| compound | space group | theory | remark | result |
|---|---|---|---|---|
| W3Al | Cmcm | r2SCAN | - | N_5d(E_F) of W in states/(eV·W atom) 0.28; N_3p(E_F) of Al in states/(eV·Al atom) 0.049 |
| BaZnSbF7 | P2_1/c, no. 14 | r2SCAN | - | formation energy relative to the convex hull 54 meV/atom; E_coh 4.24 eV/atom; crystal density 5.18 g/cc; E_form (SOC) -3.011 eV/atom |
| Pr2(CN2)NBr | Cmmm, no. 65 | r2SCAN | - | electron effective mass 0.71 m_e |
| Y2TiPt4Ga3 | P-4m2, no. 115 | r2SCAN | - | N_4d(E_F) of Y in states/(eV·Y atom) 0.91; N_3d(E_F) of Ti in states/(eV·Ti atom) 1.90; N_5d(E_F) of Pt in states/(eV·Pt atom) 0.22; N_4s(E_F) of Ga in states/(eV·Ga atom) 0.044; N_4p(E_F) of Ga in states/(eV·Ga atom) 0.44 |
| C10H22N4O10 | C2, no. 5 | r2SCAN+rVV10 | - | Pugh's ductility index (B/G) 4.13; v_l 5.15 km/s; shear wave velocity 2.20 km/s; mean sound velocity v_m 2.49 km/s; Debye temp. 364 K; κ_ph,min 1.3 W/m·K |
| Li4InTcO6 | C2, no. 5 | r2SCAN | - | first-neighbor distance r(Tc–O) 1.95 angstrom; first-neighbor distance r(Li–O) 2.05 angstrom; first-neighbor distance r(In–O) 2.15 angstrom |
| Mg6RhSb2 | P-62m, no. 189 | r2SCAN | - | elastic constant C11 87.4 GPa; elastic constant C12 48.2 GPa; elastic constant C13 33.4 GPa; elastic constant C33 85.1 GPa; elastic constant C44 18.3 GPa |
| Cu4Au2Al | I4/mmm, no. 139 | r2SCAN | - | N_3d(E_F) of Cu in states/(eV·Cu atom) 0.11; N_5d(E_F) of Au in states/(eV·Au atom) 0.10; N_3p(E_F) of Al in states/(eV·Al atom) 0.54 |
| CuBr3 | P-1 | r2SCAN+rVV10 | - | ħω_p 0.96 eV; square root of the mean-square Fermi velocity 2.24 ×10⁵ m/s; bulk resistivity × electron mean free path 131 ×10⁻¹⁶ Ω m²; lowest free-carrier plasma energy 0.09 eV; maximum Drude plasma frequency 1.31 eV; figure of merit ρλ along the optimal transport axis 72.7 ×10⁻¹⁶ Ω m² |
| WPd5Au4 | P4/mmm, no. 123 | r2SCAN | - | imaginary part of the interband dielectric function at 3 eV 13; imaginary part of the interband dielectric function at 5 eV 6.5 |
| Sn3Bi3Sb | P-1, no. 2 | HSE06 | - | theoretical E_g^SOC 0.00 eV |
| ordered V2W2.5Mo0.5 | P4/mmm, no. 123 | r2SCAN | - | imaginary part of the interband dielectric function at 0.5 eV 42; imaginary part of the interband dielectric function at 0.75 eV 31; imaginary part of the interband dielectric function at 1 eV 31; imaginary part of the interband dielectric function at 1.25 eV 32; imaginary part of the interband dielectric function at 1.5 eV 29; imaginary part of the interband dielectric function at 2 eV 25 |
| MgCrN2 | P63/mmc | r2SCAN | With all its spins parallel, the crystal lies 33 meV per spin above this order in r2SCAN, which is far less than in the model. So its spins don't follow the model, and none of these values can be relied on | paramagnetic Curie–Weiss temperature -1470 K |
| Lu2CoAl3 | P6_3/mmc, no. 194 | r2SCAN | - | largest magnetic moment from the spin density integrated over an atomic sphere 1.11 Bohr magnetons; energy of the lowest competing magnetic order relative to the lowest altermagnetic order -31 meV per magnetic atom |
| Ca2NiAtO6 | P2_1/c, no. 14 | r2SCAN+U | - | Ni local moment 1.60 Bohr magnetons; At local moment -0.06 Bohr magnetons |
| CsCeCdSe3 | Cmcm, no. 63 | r2SCAN+rVV10 shifted to the HSE06 gap | - | n(0) 2.11; high-frequency dielectric constant ε_∞ 4.45; n(589 nm) 2.18; birefringence Δn at long wavelengths 0.087; Δn at 589 nm 0.100; reciprocal dispersive power 23 |
| CsLiNpSe3 | Cmcm | r2SCAN+rVV10 | - | VBM offset between the two spin channels 0.43 eV; spin splitting between the conduction band edges 0.95 eV |
| K3Co(CN)6 | P2_1/c, no. 14 | r2SCAN | - | bandgap (r2SCAN, SOC not included) 4.84 eV |
| Na3Ga(PO4)2 | P-1, no. 2 | r2SCAN | - | ⟨q_Bader⟩(Na) 0.90 e; ⟨q_Bader⟩(Ga) 2.06 e; ⟨q_Bader⟩(P) 3.87 e; ⟨q_Bader⟩(O) -1.56 e |
| YAg3F7 | Cm | HSE06 | - | theoretical electronic band gap 0.00 eV |
| La6Cu8P8O3 | C222, no. 21 | r2SCAN | - | magnetic moment per atom 0.00 μB/atom |
| La11Pd4Ga9 | Cmmm, no. 65 | r2SCAN | - | volume 25.2 Å³ per atom |
| NpIClF | R3m, no. 160 | r2SCAN+rVV10 | - | effective mass of electrons in the (001) plane 35 m_e |
| Nb2TeSe8 | I422 | r2SCAN+rVV10 | - | theoretical electronic band gap 0.00 eV |
| Rb2PbZn2Se4 | C2/m, no. 12 | r2SCAN+rVV10 | - | volume 28.5 Å³ per atom |
| Zr2Ni2Cu2GaAl | P-4m2, no. 115 | r2SCAN | - | Cu quadrupolar coupling constant C_Q (absolute value) 1.96 MHz; maximum copper nuclear quadrupole resonance (NQR) frequency 1.12 MHz; electric field gradient (EFG) V_zz at gallium nuclei 0.26 ×10²¹ V/m²; Ga-site field-gradient asymmetry parameter 0.00; Ga quadrupolar coupling constant C_Q (absolute value) 1.09 MHz; maximum gallium nuclear quadrupole resonance (NQR) frequency 0.544 MHz |
| Cr(NH3)2F3 | C2/m | r2SCAN+U+rVV10 shifted to the HSE06 gap | - | n(0) 1.55; high-frequency dielectric constant ε_∞ 2.40; n(589 nm) 1.56; birefringence Δn at long wavelengths 0.052; Δn at 589 nm 0.057; reciprocal dispersive power 64 |
| Mg2Rh9Ir | P4/mmm, no. 123 | r2SCAN | - | N_4d(E_F) of Rh in states/(eV·Rh atom) 1.07; N_5d(E_F) of Ir in states/(eV·Ir atom) 1.22 |
| Ca3Au4Ga4 | Immm, no. 71 | r2SCAN | - | DOS(E_F) 0.42 per eV per atom |
| Fe5CoGe6 | P2/m, no. 10 | r2SCAN | - | elastic constant C46 0.3 GPa |
| Mn2Si(P2O7)2 | C2/c, no. 15 | r2SCAN+U | - | mean-field estimate of the ordering temperature 11 K; paramagnetic Curie–Weiss temperature -11 K; magnon bandwidth 1.3 meV; maximum spin wave speed c_max 0.18 km/s |
| ScRh3Ga2 | P-3m1, no. 164 | r2SCAN | - | imaginary part of the interband dielectric function at 0.5 eV 24; imaginary part of the interband dielectric function at 0.75 eV 26; imaginary part of the interband dielectric function at 1 eV 27; imaginary part of the interband dielectric function at 1.25 eV 23; imaginary part of the interband dielectric function at 1.5 eV 21; imaginary part of the interband dielectric function at 2 eV 17 |